DFT results

With BEEF-vdW, we obtain for Bi substituting for Mo (site 2 of 3) in TiMo3S2Se6 (space group P3m1) (1 in 12) an average DOS within approximately ±0.4 eV of the Fermi level of 0.310 states/eV per atom.
With HSE, we obtain for InGa₃N₂As₂ (space group Cmm2) an average DOS within approximately ±0.4 eV of the Fermi level of 0.083 states/eV per atom.
With r²SCAN, we obtain for As_Ge in HfPdGe (space group P6₃mc) (1/12 substitution) an average DOS within approximately ±0.4 eV of the Fermi level of 0.263 states/eV per atom.
With vdW-DF-cx, we obtain for Co4InSn4Pb3 (space group Amm2) an average DOS within approximately ±0.4 eV of the Fermi level of 0.796 states/eV per atom.
Calculations on In_Mg in MgGa (space group Cmcm) (1/12 substitution) with SCAN yield an average DOS within approximately ±0.4 eV of the Fermi level of 0.274 states/eV per atom.
Calculations on Na_Sr (next to 4 P and 3 Pt) in Sr₄Pt₃P (space group Pmm2) (1/16 substitution) with HSE yield an average DOS within approximately ±0.4 eV of the Fermi level of 0.212 states/eV per atom.
With GGA-PBEsol, we obtain for Ru_W⁰ in WMo₂Ru₅ (space group Fmm2) (32-site supercell) an average DOS within approximately ±0.4 eV of the Fermi level of 0.890 states/eV per atom.
Calculations on Ti₂Ni₃Cu (space group P3̄m1) with vdW-DF2 yield an average DOS within approximately ±0.4 eV of the Fermi level of 0.878 states/eV per atom.